* cubic perovskite AgMgF₃: r²SCAN energy above hull 15 meV/atom, cohesive energy 4.20 eV/atom, density 5.25 g/cm³